Computed values

According to DFT-r2SCAN, RbNa2AgSO (Pmn21, no. 31) has a static εr of 8.

According to DFT-PBEsol, HfTiSnO6 (P312, no. 149) has a static εr of 34.

Experiment gives unstrained GaN (P63mc) a static permittivity of 9 (300 K). According to GAM, wurtzite gallium nitride (+2% biaxial strain in the (10-10) plane) has a static εr of 12.

Experimentally, unstrained TiO2 (phase not stated) has a static permittivity of 85 (at 1 MHz). At the DFT-r2SCAN level, titanium dioxide (TiO2) (Pna21, no. 33) (+2% uniaxial strain along [010]) shows a static εr of 7.

At the r²SCAN+D3(BJ)-ATM level, Cs2TiBr4Cl2 (I4/mmm, no. 139) shows a static εr of 7.

At the DFT-PBEsol level, Rb2PdHg2Cl8 (C2/m, no. 12) (+2.25% shear strain between [010] and [001]) shows a static εr of 9.

According to DFT-PBEsol, NaGaIn2Cl6 (R-3, no. 148) has a static εr of 18.

According to DFT-r2SCAN, BaSrZnB2O6 (Cm, no. 8) has a static εr of 14.